Computed values

* GaSb₃Se₃Te₃ [Cm]: PBE+D3(BJ) average nearest-neighbor distance at the 5-coordinate Ga site 2.936 angstrom